Calculated properties

crystal; case; theory; remark; result
GaP (F-43m) with Zn on 3.12% of the Ga sites (7.7×10²⁰ cm⁻³); periodic array of neutral dopants, at the undoped r2SCAN lattice, no spin-orbit coupling; HSE06 on r²SCAN geometries; this method missed its lab check; "rigid-band optical mass of the undoped host at the same hole density 0.451 mₑ; unscreened free-carrier plasma energy from rigid emptying of the undoped host's valence bands to the same hole concentration 1.54 eV"
AlAs:Se (F-43m, N_Se = 3.4×10²⁰ cm⁻³, 1.56% of As sites); periodic charge-neutral doping, pristine r2SCAN lattice constants, SOC not included; TASK on r²SCAN geometries; the same calculation in HSE06 missed its lab check; "optical effective mass m*_opt from rigidly filling the undoped host's conduction band with as many electrons 0.361 mₑ; ħω_p (unscreened, undoped host in the RBA, equal electron density) 1.14 eV"
BP (F-43m) with S on 6.25% of the P sites (2.7×10²¹ cm⁻³); periodic array of neutral dopants, at the undoped r2SCAN lattice, no spin-orbit coupling; r²SCAN; the same calculation in HSE06 missed its lab check; "optical effective mass m*_opt from rigidly filling the undoped host's conduction band with as many electrons 0.443 mₑ; ħω_p (unscreened, undoped host in the RBA, equal electron density) 2.89 eV"
2H-WSe2 (P63/mmc) with P on 1% of the Se sites (3.2×10²⁰ cm⁻³); bulk layered crystal, periodic array of neutral dopants, at the undoped r2SCAN+rVV10 lattice, no spin-orbit coupling; r²SCAN on r²SCAN+rVV10 geometries; the same calculation in HSE06 missed its lab check; "rigid-band optical mass of the undoped host at the same hole density 0.855 mₑ; unscreened free-carrier plasma energy from rigid emptying of the undoped host's valence bands to the same hole concentration 0.721 eV"
AlP (F-43m) with Si on 1.56% of the Al sites (3.8×10²⁰ cm⁻³); periodic array of neutral dopants, at the undoped r2SCAN lattice, no spin-orbit coupling; TASK on r²SCAN geometries; the same calculation in HSE06 missed its lab check; "optical effective mass m*_opt from rigidly filling the undoped host's conduction band with as many electrons 0.374 mₑ; ħω_p (unscreened, undoped host in the RBA, equal electron density) 1.18 eV"